Calculations on Ni3Pt5Pd6Al2 (C2, no. 5) with r2SCAN meta-GGA yield an average nearest-neighbor distance around Pt (CN = 12) of 2.717 Å and an average nearest-neighbor distance around Ni (CN = 12) of 2.705 Å.
With r2SCAN meta-GGA, we obtain for Ru2Cu7PtAl4 (Amm2) an average nearest-neighbor distance around Pt (CN = 12) of 2.685 Å.
With r2SCAN meta-GGA, we obtain for PdPt7Sn (Imm2, no. 44) an average nearest-neighbor distance around Pt (CN = 12) of 2.811 Å.
With r2SCAN meta-GGA, we obtain for Co2Pt2Ni5 (C2/m, no. 12) an average nearest-neighbor distance around Pt (CN = 12) of 2.580 Å.
Calculations on NiPt (P2/m, no. 10) with r2SCAN meta-GGA yield an average nearest-neighbor distance around Pt (CN = 12) of 2.676 Å.
Calculations on Pd4Ni2Pt3 (Fmm2, no. 42) with DFT (PBEsol) yield an average nearest-neighbor distance around Pt (CN = 12) of 2.700 Å.
With r2SCAN meta-GGA, we obtain for MnPt2Pd6 (C2/m, no. 12) (remark: not the ground state) an average nearest-neighbor distance around Pt (CN = 12) of 2.763 Å.
With DFT (PBEsol), we obtain for Co3PtCu8Al2 (Pm, no. 6) an average nearest-neighbor distance around Pt (CN = 12) of 2.588 Å and an average nearest-neighbor distance around Co (CN = 12) of 2.558 Å.
With DFT (PBEsol), we obtain for Fe3CoPtNi5 (Pm, no. 6) an average nearest-neighbor distance around Pt (CN = 12) of 2.559 Å and an average nearest-neighbor distance around Co (CN = 12) of 2.505 Å.
With r2SCAN meta-GGA, we obtain for Ca2PtRhSi2 (P21/m, no. 11) an average nearest-neighbor distance around Pt (CN = 12) of 2.833 Å.
With DFT (PBEsol), we obtain for FePd4Pt4 (C2/m, no. 12) an average nearest-neighbor distance around Pt (CN = 12) of 2.746 Å.
With DFT (PBEsol), we obtain for Fe2Pd3Pt3 (Fmmm, no. 69) (remark: not the ground state) an average nearest-neighbor distance around Pt (CN = 12) of 2.715 Å.
With r2SCAN meta-GGA, we obtain for MnPd3PtZn3 (Pmmm) an average nearest-neighbor distance around Pt (CN = 12) of 2.742 Å.
Calculations on Co4Pd3Pt3Ni2 (P1, no. 1) with DFT (PBEsol) yield an average nearest-neighbor distance around Pt (CN = 12) of 2.650 Å.
With DFT (PBEsol), we obtain for Co4Pd5PtNi2 (P1, no. 1) an average nearest-neighbor distance around Pt (CN = 12) of 2.647 Å.
With DFT (PBEsol), we obtain for RePt3Fe4 (Fmm2, no. 42) (remark: not the ground state; doubtful) an average nearest-neighbor distance around Pt (CN = 12) of 2.647 Å.